Calculated properties

* EuPd₂Si₂ (103) (space group I4/mmm), Pd-terminated, with Si beneath: r2SCAN work function 3.62 eV
* NbFe₆Al₅ (011) (space group Immm), terminated by half a layer of Al, with Fe, Al, Fe and Al beneath: r2SCAN work function 3.98 eV
* Sc₇P₃ (0001) (space group P6₃mc), terminated by half a layer of Sc, with Sc beneath: r2SCAN work function 3.36 eV
* DyZn2 (space group Imma), (101) surface, ending in 2 Zn over 2 Zn: r2SCAN work function 3.75 eV